Simulation summary

According to vdW-DF-C09, the (10-11) surface of Co2CuSn4 [R-3m] (3.5 Å film) (remark: doubtful) has a density of states within about 0.2 eV of the Fermi level of 0.839 states/eV per atom.
At the DFT (r2SCAN) level, the (11-20) ScAcTeO6 surface [P312] (10.7 Å film) shows an ionization potential of 6.84 eV.
According to DFT (PBEsol), the neutral yttrium vacancy in Bi2AuY [C2/m] (32-atom cell) has a density of states within about 0.4 eV of the Fermi level of 0.488 states/eV per atom.
According to MS-B86bl, ordered Sn1.5Ge2.5C [Imm2] (remark: doubtful: it includes the strain energy of another functional's geometry) has a formation energy of 0.56 eV per atom.
According to hybrid DFT (HSE06), the (10-10) InRhU surface [P-62m] (12.3 Å film) has a net magnetic moment of 0.82 μB per atom.
According to hybrid DFT (HSE06), CsCl-type LaAg [Pm-3m] (remark: doubtful: it includes the strain energy of another functional's geometry) has a formation energy of -0.27 eV per atom.
At the hybrid DFT (HSE06) level, neutral platinum on the rhodium site (4-fold site) in Sn4PtRh3Ca2 [P-4m2] (30-atom cell, from the pure elements) (remark: doubtful: it includes the strain energy of another functional's geometry) shows a formation energy of 0.06 eV.
According to vdW-DF2, a neutral Sr vacancy (8-fold site) in Sr4Hf3TiO12 [P-1] (40-atom cell) has a theoretical widest gap near the Fermi level of 2.818 eV and a theoretical gap between filled and empty levels of 0.000 eV.
At the DFT (r2SCAN) level, the (100) SnNi5 surface [Cmmm] (5.5 Å film) shows a theoretical band gap of 0.00 eV.
At the hybrid DFT (HSE06) level, chlorine substituting for oxygen (5-fold site) in ZrYBa2O6 [C2/m] (1 in 18) shows a density of states within about 0.4 eV of the Fermi level of 0.564 states/eV per atom.
At the DFT (PBEsol) level, the (100) Ru2LaSiAs surface [I4mm] (10.5 Å film) shows a density of states within about 0.2 eV of the Fermi level of 0.583 states/eV per atom.
At the hybrid DFT (HSE06) level, Cu5Au [Cmmm] shows a density of states within about 0.4 eV of the Fermi level of 0.215 states/eV per atom.
According to optB88-vdW, a neutral C vacancy (site 4 of 5) in HfNb3WC5 [R3m] (40-atom cell, from the pure elements) (remark: doubtful: it includes the strain energy of another functional's geometry) has a formation energy of -0.41 eV.
According to r2SCAN+rVV10+SOC, neutral selenium on the sulfur site (site 3 of 3) in ordered ZnS0.625Se0.375 [Pmm2] (32-atom cell) has a theoretical widest gap near the Fermi level of 2.034 eV and a theoretical gap between filled and empty levels of 2.034 eV.
At the hybrid DFT (HSE06) level, Zn2Cu4Y [I4/mmm] (remark: doubtful: it includes the strain energy of another functional's geometry) shows a formation energy of -0.23 eV per atom.
According to DFT (PBEsol), In5Ga2N7 [I-4m2] has an elastic constant C33 of 198.4 GPa, an elastic constant C44 of 88.75 GPa, a Poisson's ratio (Hill average) of 0.314 and a Vickers hardness (empirical estimate) of 9.463 GPa.
According to DFT (PBEsol), the (110) TlHgYMg surface [F-43m] (10.2 Å film) has a work function of 3.96 eV.
At the DFT (r2SCAN) level, tellurium substituting for nickel (site 2 of 2) in T′-La438 (1 in 6) shows a lattice constant a of 4.020 Å, a lattice constant c of 26.28 Å, a mean distance from the doped site to its 4 nearest neighbours of 2.116 Å and a change in volume per atom of 4.458 %.
At the HSE12s level, molybdenum substituting for ruthenium in RuNiCaGe2 [I-4m2] (1 in 5) shows a density of states within about 0.4 eV of the Fermi level of 0.293 states/eV per atom.
According to r2SCAN+SOC, AlZnAu2La [I-4m2] has a density of states within about 0.2 eV of the Fermi level of 0.622 states/eV per atom.
According to PET-OMat-S (machine-learned potential), Mg2AuGaSe4 [I-42m] has a volume of 26.1 Å³ per atom.
At the r2SCAN+SOC level, Ru8Ti11MgZr4 [I4mm] shows a density of states within about 0.4 eV of the Fermi level of 0.699 states/eV per atom.
At the PBEsol+SOC level, Cu2UGe2 [I4/mmm] shows a density of states within about 0.4 eV of the Fermi level of 1.247 states/eV per atom, a largest spin moment on one atom of 1.913 μB and a largest orbital moment on one atom, in size of 2.501 μB. Measurements on it find an ordered moment of 1.6 μB (ThCr2Si2 type, for U).
At the DFT (LDA) level, Hf2TiWNi2Si6 [Cm] shows a density of states within about 0.4 eV of the Fermi level of 0.565 states/eV per atom.